Simulation summary

When gaseous C5H7O (SMILES O=C1[CH]CCC1) is calculated with ωB97M-V//ωB97X-D3(BJ) (remark: not checked against measurements), the adiabatic IP (cation undergoes rearrangement) is 7.48 eV.
When gaseous Co(NH3) (name: amminecobalt) is calculated with ωB97M-V//ωB97X-D3(BJ) (remark: not checked against measurements; a ground state's spin is unsure; an electronic state is unsure), the adiabatic ionization energy is 5.82 eV.
We ran ωB97M-V//ωB97X-D3(BJ) on gaseous TiCl(NEt2) (name: chloro(diethylamido)titanium) (remark: not checked against measurements) and found that its adiabatic ionization energy is 6.32 eV.
We ran ωB97M-V//ωB97X-D3(BJ) on gaseous WOI2 (name: diiodooxotungsten) (remark: not checked against measurements) and found that its adiabatic ionization energy is 8.40 eV and its adiabatic electron affinity (EA_a) is 2.17 eV.
When gaseous SiMe2(CH2Ph) (name: (benzyl)dimethylsilicon) is calculated with ωB97M-V//ωB97X-D3(BJ) (remark: not checked against measurements), the adiabatic IP (cation undergoes rearrangement) is 5.65 eV.
When gaseous AsH2(NHtBu) (name: (tert-butylamino)arsine) is calculated with ωB97M-V//ωB97X-D3(BJ) (remark: not checked against measurements; the ion is at best metastable), the adiabatic ionization energy is 7.91 eV.
We ran r2SCAN-D4//ωB97X-D3(BJ) on gaseous SCl (name: sulfur monochloride) and found that its adiabatic ionization energy is 9.45 eV.
When gaseous Al(NEt2)3 (name: tris(diethylamido)aluminium) is calculated with r2SCAN-D4//ωB97X-D3(BJ) (remark: not checked against measurements), the adiabatic ionization energy is 6.84 eV.